| Compound | Symmetry | System | Theory | Remark | Result |
|---|---|---|---|---|---|
| NiPdGe | P4/nmm | (111) surface | PET-MAD, on structures that it relaxed and DFT didn't | on (111), with the saddle 0.46 eV below the gas | dissociative adsorption barrier of gas-phase H₂ (MLIP, on MLIP-relaxed structures) 0.00 eV |
| NiP | Pbca | (001) surface | PET-MAD, on structures that it relaxed and DFT didn't | on (001), nearest to P | dissociative adsorption barrier of gas-phase H₂ (MLIP, on MLIP-relaxed structures) 0.63 eV; energy of the H₂ dissociation transition state, optimised and evaluated with a machine-learned interatomic potential 0.63 eV |